Simulation summary

Formula & Space group & Case & Method & Remark & ΔH_f [eV per atom] \\
\hline
hexagonal Ag6Bi2Cu & P-62m, No. 189 & - & DFT (r2SCAN) & - & 0.2 \\
triclinic Al2SSeTe & P1, No. 1 & P1 atomic arrangement with 52% mixed pairs & PET-OMat-S (machine-learned potential) & - & -0.7 \\
tetragonal Cd2GeP4Si & I-4, No. 82 & - & DFT (PBEsol) & - & -0.1 \\
rhombohedral AuO2Rh & R-3m, No. 166 & - & DFT (r2SCAN) & doubtful: two programs disagree under PBEsol & -0.7 \\
monoclinic CoNb2Ru8Ta & Cm, No. 8 & - & MACE-MPA-0 (machine-learned potential) & - & -0.1 \\
Cu2HgSnS2Se2 & Ama2 & - & DFT (PBEsol) & - & -0.3 \\
Rb4CuAgP2 & C2/m & C2/m order with 33% unlike pairs & DFT (LDA) & doubtful: it includes the strain energy of another functional's geometry & -0.3 \\
hexagonal HfNSc & P-6m2, No. 187 & - & DFT (r2SCAN) & - & -1.4 \\
orthorhombic AlCu6Ti & Pmm2, No. 25 & - & DFT (LDA) & doubtful: it includes the strain energy of another functional's geometry & -0.1 \\
Cd4Se3Te & - & nanosheet & PBEsol+SOC & doubtful: it includes the strain energy of another functional's geometry & -0.3 \\
tetragonal AgIn3Zr4 & P4/mmm, No. 123 & - & DFT (PBEsol) & - & -0.3 \\
orthorhombic Au5Mn2Si & Pbam, No. 55 & - & DFT (PBEsol) & - & 0.0 \\
trigonal PbS4Se2Zn5 & P3m1, No. 156 & - & TPSS & doubtful: it includes the strain energy of another functional's geometry & -0.6 \\
monoclinic S6TaW2 & Cm, No. 8 & - & r2SCAN+D3(BJ) & - & -1.1 \\
orthorhombic Al5Ni2Rh & Imm2, No. 44 & - & hybrid DFT (HSE06) & - & -0.6 \\
tetragonal Al3Mo2 & I4/mmm, No. 139 & - & RPA@r2SCAN & - & -0.1 \\
hexagonal LiO4RbW & P63, No. 173 & - & DFT (PBEsol) & - & -2.3 \\
tetragonal CuGaHg2Te4 & I-4, No. 82 & - & hybrid DFT (HSE06) & - & -0.3 \\
trigonal HfSe6SnTa & P3m1, No. 156 & - & MS2 & doubtful: it includes the strain energy of another functional's geometry & -0.8 \\
tetragonal MgPd2SrZn & I-4m2, No. 119 & - & DFT (r2SCAN) & - & -0.6 \\
tetragonal N3Ti2W2 & I4/mmm, No. 139 & - & DFT (LDA) & doubtful: it includes the strain energy of another functional's geometry & -1.4 \\
rhombohedral La2O12Pb2W2Zn & R-3, No. 148 & - & hybrid DFT (HSE06) & - & -2.3 \\
LiLaSe2 & R-3m & - & DFT (r2SCAN) & - & -2.0 \\
rhombohedral Hg2PbTe4Zn & R3m, No. 160 & - & hybrid DFT (HSE06) & - & -0.3 \\